DFT results

Compound, Case, Method, Remark, Result
"adsorbed ZrI4 on alpha-cristobalite SiO2(101), 4.9 single SiOH/nm²", "molecular adsorption, coverage 0.61 nm⁻²", HSE06-D3//r²SCAN+rVV10, the same calculation in r2SCAN+rVV10 missed its lab check, adsorption energy (negative if bound) -1.30 eV
low-density amorphous InGaZnO4 (5.53 g/cm³), "O atom (neighbours Ga at 1.98 Å (which has 5 O), Zn at 2.03 Å (4 O), Zn at 2.07 Å (4 O), In at 2.17 Å (6 O); 2.48 Å from the defect) at interstitial H (charge 0; as H on metal; nearest metals Zn at 1.7 Å, Zn at 1.7 Å, Ga at 3.0 Å, Zn at 3.3 Å and In at 3.4 Å)", HSE06 on r²SCAN geometries, a learned potential made the glass; the structure isn't a minimum in HSE06; this form is never the stable one in HSE06, isotropic ¹⁷O hyperfine coupling -35.6 MHz; principal ¹⁷O hyperfine value (smallest in size) -16.8 MHz; principal ¹⁷O hyperfine value (middle in size) -17.1 MHz; principal ¹⁷O hyperfine value (largest in size) -72.9 MHz
CH3(ads) → CH2(ads) + H(ads) on Si-terminated tetragonal MoSi2(112), -, rev-vdW-DF2, the surface itself rearranges, C-H distance in the transition state (breaking bond) 1.71 Å; magnitude of the transition state's imaginary frequency (rigid slab) 801 cm-1; net Bader charge on the adsorbate in the transition state -1.10 e; zero-point correction to the forward barrier -0.14 eV
"wurtzite Al0.75Sc0.25N doped with O (6.25% of anion sites), charge-compensated by cation vacancies (2.08% of cation sites)", "(0001) film, +2% biaxial strain, one Al35Sc12N45O3 SQS", r²SCAN+rVV10, this method missed its lab check, electromechanical coupling kt² 22.8 %
the aqueous cleavage of the Sc-O bond of Sc(OH)F(H2O)-OSc(OH)2(H2O) (a cluster model of Sc2O3) by F⁻, "3 further explicit waters, etchant at 1 mol/L, an alternative to the lowest path found, a path on which the metal first binds the new group", ωB97M-V/SMD//B3LYP-D4, "this method missed its lab check; the metal has fewer neighbors than in many solids, so may react far more easily than its film; the metal may hold too few waters; ωB97M-V's barriers on metals are below measured ones; forms with a further bridge, which can be much lower, were left out", Gibbs energy barrier at 25 °C (largest rise from the reactants or any minimum reached first) 53.0 kJ/mol
amorphous In-Zn oxide (In:Zn = 1:1), "O atom (bonded to 3 In and 1 Zn; 3.65 Å from the defect) at interstitial H (charge -1; as a hydroxyl; nearest metals Zn at 2.3 Å, In at 2.5 Å, In at 2.6 Å, In at 2.8 Å and In at 2.8 Å)", LAK on r²SCAN geometries, "such values missed their lab check; a learned potential made the glass; metals trap two of the electrons, and in HSE06 such forms are almost never as stable as charge +1; includes a lasting rearrangement of the glass", quadrupole coupling C_Q of ¹⁷O -0.98 MHz
reaction Ti(N(CH3)2)2Cl2* + SiH3* → Ti(N(CH3)2)2Cl* + SiH3Cl* on Si-terminated C54-TiSi2(111), -, harmonic transition-state theory on r²SCAN+rVV10//rev-vdW-DF2, the same calculation in rev-vdW-DF2 missed its lab check on barriers, "log10 of the forward rate constant in s⁻¹ (200 °C, per site at unit coverages) -0.5; log10 of the forward rate constant in s⁻¹ (300 °C, per site at unit coverages) 1.8; log10 of the forward rate constant in s⁻¹ (400 °C, per site at unit coverages) 3.4"
Ga-doped monoclinic ZrO2 (P21/c) with Ga on 6.25% of cation sites and charge-compensating vacancies on 1.56% of O sites, "epitaxial constraint: polar phase (001), biaxial strain +3%, orientation of lowest energy for this phase, 1 SQS, Zr30Ga2O63", r²SCAN+rVV10, -, mean Born effective charge of Ga 3.47 e; mean Born effective charge of Zr 5.24 e; mean Born effective charge of O -2.61 e
alpha-silicon nitride, "point defect Mg(Si), substitutional on Wyckoff letter c (multiplicity 6), nitrogen coordination number 4, mean neighbour distance 1.73 Å", DFT-HSE06, the host's gap may be too narrow, transition level above valence band (-1/-2) 1.50 eV; transition level below conduction band (-1/-2) 4.63 eV
intermediate complex on the reactant side of the transition state for the gas-phase insertion ScBr3 + SiCl2 → Sc(SiBrCl2)Br2, multiplicity = 1, PBE0-D3(BJ)//ωB97X-D3(BJ), not checked against measurements, enthalpy at 298 K relative to the separated reactants -130.4 kJ/mol
gaseous Zr(OSiMe3)4, -, PBE0-D3(BJ), -, dipole moment 0.59 D; HOMO energy -7.83 eV; computed HOMO-LUMO gap 7.35 eV; zero-point energy 1207.9 kJ/mol; standard entropy at 298 K 981 J/(mol K); harmonic wavenumber of the strongest infrared band 947 cm-1
interstitial Ru in a-C:H (36 at.% H), "charge state q = 0, arithmetic mean over cells", DD-PBE0 on r²SCAN geometries, not checked against measurements; the glass is a bond-switching model; a saddle is unconfirmed, barrier to migrate 10 Å from its lowest site 3.73 eV